According to LDA, Ru3Rh in Pm-3m has a density of states within about 0.4 eV of the Fermi level of 0.996 states/eV per atom, a shear modulus (Hill average) of 222.6 GPa, a Young's modulus (Hill average) of 550.7 GPa, a highest zone-centre vibration of the computed cell of 188.1 cm⁻¹, an energy of mixing from Rh and Ru in the Fm-3m structure of -10.16 meV/atom and a Poisson's ratio (Hill average) of 0.237. According to PBEsol, YPdAgGe₂ in #119 has a volume of 18.3 Å³/atom. According to BLYP, IrPtSi in #216 has a lowest optical phonon at the zone centre (negative if imaginary) of 165.4 cm⁻¹. According to r²SCAN, BaPd2Sn in R-3m (on the lattice of BaRh2Sn) (remark: without LO-TO splitting) has a highest zone-center phonon frequency of 196 cm-1. According to r2SCAN+SOC, HfTiSi₄ in #12 has a density of states within about 0.2 eV of the Fermi level of 0.460 states/eV per atom. According to PBEsol, Si3C in Pmn21 (-1% biaxial strain in the (100) plane) has a longest distance from Si to its first shell of neighbours of 1.957 Å and a strain normal to the (100) plane of 0.839 %. At the optB88-vdW level, YInS₂ in #166 shows a lowest optical phonon at the zone centre (negative if imaginary) of 46.03 cm⁻¹. At the r²SCAN level, Sn4Te4SeS in P2/m (remark: doubtful: it includes the strain energy of another functional's geometry) shows a formation energy of -0.26 eV/atom.